formula & case & functional & remark & result \\
\hline
monoclinic (P21/c) HfO2 with Ba on 3.12% of the cation sites and compensating vacancies on 1.56% of the O sites & clamped to the polar phase's (001) plane at -3% biaxial strain, in its own lowest orientation, one quasi-random Hf31BaO63 cell & r²SCAN+rVV10 & - & Q$_{Bader}$(Ba), mean 1.52 e; Q$_{Bader}$(Hf), mean 2.70 e; Q$_{Bader}$(O), mean -1.35 e \\
polar Pca2₁ phase of Hf$_{0.5}$Zr$_{0.5}$O$_{2}$ with 3.12 cat.% Ba and compensating vacancies on 1.56% of O sites & (111) film at +2% biaxial strain, one quasi-random Zr16Hf15BaO63 cell & r²SCAN+rVV10 & - & Q$_{Bader}$(Ba), mean 1.54 e; Q$_{Bader}$(Hf), mean 2.73 e; Q$_{Bader}$(Zr), mean 2.68 e; Q$_{Bader}$(O), mean -1.36 e \\
t-HfO$_{2}$:Ba (P42/nmc) with 6.25% Ba on the cation sublattice and 3.12% charge-compensating V_O on the O sublattice & clamped to the polar phase's (001) plane at +2% biaxial strain, in its own lowest orientation, one quasi-random Hf30Ba2O62 cell & r²SCAN+rVV10 & the tetragonal cell is distorted, and is tetragonal only on average & Q$_{Bader}$(Ba), mean 1.55 e; Q$_{Bader}$(Hf), mean 2.72 e; Q$_{Bader}$(O), mean -1.37 e \\
t-ZrO$_{2}$:Ba (P42/nmc) with 3.12% Ba on the cation sublattice and 1.56% charge-compensating V_O on the O sublattice & clamped to the polar phase's (111) plane at 0% biaxial strain, in its own lowest orientation, one quasi-random Zr31BaO63 cell & r²SCAN+rVV10 & - & Q$_{Bader}$(Ba), mean 1.53 e; Q$_{Bader}$(Zr), mean 2.69 e; Q$_{Bader}$(O), mean -1.35 e \\
polar orthorhombic (Pca21) Hf0.5Zr0.5O2 with Ba on 6.25% of the cation sites and compensating vacancies on 3.12% of the O sites & stress-free, one quasi-random Hf15Zr15Ba2O62 cell & r²SCAN+rVV10 & - & Q$_{Bader}$(Ba), mean 1.53 e; Q$_{Bader}$(Hf), mean 2.72 e; Q$_{Bader}$(Zr), mean 2.67 e; Q$_{Bader}$(O), mean -1.35 e \\